Q: What does DD-r²SCAN give for the vacancy-tungsten pair (V_Ga–W_In) in InGaZnO4 in P2/m, #10 (cation-ordered phase, lowest-total-energy configuration at each defect charge) (remark: not checked against measurements)?
A: The Ω_rel for q = +1 with EF at the valence-band maximum is 2.5 Å³ and the relaxation volume (charge state +1, electron reservoir at the CBM) is 6.2 Å³.

Q: What does RPBE give for Si on N's site in rock-salt TiN in Fm-3m (remark: not checked against measurements)?
A: The relaxation volume ΔV_rel is 13.0 Å³, the formation energy sensitivity to equibiaxial tensile strain in the (001) plane, ∂E_form/∂ε is -329 meV/% and the dE_f/dε (uniaxial stress ∥ [100], tensile ε > 0) is -134 meV/%.

Task: estimate the DD-r²SCAN result for the cadmium interstitial (Cd_i) in Si (lowest-energy structure taken separately for each charge).
Answer: Ω_rel for q = +2 with EF at the valence-band maximum 19.4 Å³, relaxation volume (charge state +2, electron reservoir at the CBM) 13.9 Å³, change in formation energy per unit tensile biaxial strain in the (001) plane for charge state +2 with the Fermi level at the valence band maximum -151 meV/% and first derivative of the defect formation energy with respect to tensile strain, [110] uniaxial stress, q = +2, Fermi level pinned at the top of the valence band -71 meV/%

Q: What does DFT-r2SCAN give for a substitutional copper impurity at the silicon site (Cu_Si) in sinoite (Si2N2O) (lowest-energy structure taken separately for each charge) (remark: not checked against measurements)?
A: The Ω_rel for q = -2 with EF at the valence-band maximum is 14.2 Å³ and the relaxation volume (charge state -2, electron reservoir at the CBM) is -7.1 Å³.

Q: What does DFT-HSE06 give for interstitial Zn in MgO in Fm-3m (in the lowest form on its migration path) (remark: not checked against measurements)?
A: The Ω_rel for q = +2 with EF at the valence-band maximum is 23.9 Å³ and the relaxation volume (charge state +2, electron reservoir at the CBM) is 44.6 Å³.

Task: estimate the DFT-r2SCAN result for a substitutional zirconium impurity (Zr_Ru) in Ru in P63/mmc, #194.
Answer: ΔV_rel, 216-site supercell 7.2 Å³, minimum interatomic distance between the defect atom and Ru 2.71 angstrom and QTAIM charge of the Zr defect atom 1.57 e

Q: What does DFT-r2SCAN give for a substitutional phosphorus impurity at the aluminum site (P_Al) in AlN (lowest-energy structure taken separately for each charge) (remark: not checked against measurements)?
A: The Ω_rel for q = +2 with EF at the valence-band maximum is -3.9 Å³, the relaxation volume (charge state +2, electron reservoir at the CBM) is 9.6 Å³, the change in formation energy per unit tensile biaxial strain in the (001) plane for charge state +2 with the Fermi level at the valence band maximum is 285 meV/% and the first derivative of the defect formation energy with respect to tensile strain, [100] uniaxial stress, q = +2, Fermi level pinned at the top of the valence band is 102 meV/%.

Task: estimate the DFT-HSE06 result for Al on Hf's site next to a vacancy of O in monoclinic HfO2 in P21/c (in its lowest form at each charge) (remark: not checked against measurements).
Answer: relaxation volume in charge state 0 -3.5 Å³

Q: What does DFT-HSE06 give for a calcium-site vacancy (V_Ca) in fluorite CaF2 (lowest-energy structure taken separately for each charge) (remark: an unsure charge correction; not checked against measurements)?
A: The Ω_rel for q = -2 with EF at the valence-band maximum is 18.7 Å³ and the relaxation volume (charge state -2, electron reservoir at the CBM) is -5.7 Å³.

Q: What does DFT-r2SCAN give for an aluminum antisite on the lithium site (Al_Li) in Al3Li in Pm-3m, #221?
A: The ΔV_rel, 216-site supercell is 0.6 Å³, the minimum interatomic distance between the defect atom and Al is 2.83 angstrom and the QTAIM charge of the Al defect atom is 0.15 e.

Q: What does DFT-HSE06 give for B on Ga's site next to F on N's site in wurtzite GaN in P63mc (in its lowest form at each charge) (remark: not checked against measurements)?
A: The relaxation volume in charge state 0 is -7.1 Å³, the strain derivative of the formation energy in charge state 0 under tensile biaxial strain in the (001) plane is 455 meV/% and the ∂E_form/∂ε for [100] uniaxial loading with free lateral relaxation, tensile strain positive, charge 0 is 155 meV/%.

Task: estimate the DD-r²SCAN result for a substitutional molybdenum impurity at the germanium site (Mo_Ge) in rutile GeO2 in P42/mnm, #136 (lowest-energy structure taken separately for each charge) (remark: not checked against measurements).
Answer: Ω_rel for q = +2 with EF at the valence-band maximum 6.5 Å³, relaxation volume (charge state +2, electron reservoir at the CBM) 23.3 Å³, change in formation energy per unit tensile biaxial strain in the (001) plane for charge state +2 with the Fermi level at the valence band maximum -143 meV/% and first derivative of the defect formation energy with respect to tensile strain, [100] uniaxial stress, q = +2, Fermi level pinned at the top of the valence band -38 meV/%